First-principles data

a free-standing (111) film of 8 cation layers cut from cubic (Fm-3m) ZrO2, bare, held to its symmetry by one-shot HSE06 on r2SCAN+rVV10 orbitals and geometries (remark: not checked against measurements) → parent bulk phase energy with the monoclinic (P21/c) bulk set to zero 174.4 meV per cation
unsupported 6-cation-layer HfO2 (112) slab cleaved from the tetragonal P42/nmc phase, hkl relative to a 3.6 Å × 3.6 Å × 5.2 Å cell, unpassivated, symmetry enforced by HSE06 on r2SCAN+rVV10 geometries (remark: not checked against measurements) → parent bulk phase energy with the monoclinic (P21/c) bulk set to zero 154.7 meV per cation
substrate-free Hf0.5Zr0.5O2 film with a thickness of 6 cation layers, cut parallel to the (001) plane of the polar Pca21 crystal, polar axis c, Hf and Zr in alternate planes, with 2 × (OH⁻ added on the positive face and H⁺ added on the negative face) per 26 Å² cell, faces named by its polarization as cut by PBEsol on r2SCAN+rVV10 geometries (remark: not checked against measurements) → parent bulk phase energy with the monoclinic (P21/c) bulk set to zero 55.8 meV per cation